Simulation summary

barium germanate (BaGeO3) (space group P-62m); DFT-r2SCAN; hole mass (in the ab plane): 15 m_e; hole mass (along c): 0.97 m_e
NaCa2GaF8 (space group Cmmm); DFT-r2SCAN; field gradient Vzz (Na): -2.33 ×10²¹ V/m²; field gradient's asymmetry (Na): 0.67; quadrupole coupling size (Na): 5.86 MHz; highest NQR line (Na): 3.14 MHz; field gradient Vzz (Ca): -1.84 ×10²¹ V/m²; field gradient's asymmetry (Ca): 0.46